First-principles data

Q: What does PBE+U give for Eu5Co2C6 (R-3m)?
A: The largest spin moment on one atom is 6.880 μB.